{"formula": "SiGe7", "sg": "Amm2", "case": "B substituting for Ge (site 2 of 5), 1 in 28", "xc": "vdW-DF-cx", "remark": "doubtful: it includes the strain energy of another functional's geometry", "substitution energy [eV]": 0.75}
{"formula": "ordered AlP0.5As0.5", "sg": "No. 166", "case": "neutral Vac(Al), 52-atom supercell", "xc": "PBE+D3(BJ)", "density of states within about 0.4 eV of the Fermi level [states/eV per atom]": 0.356}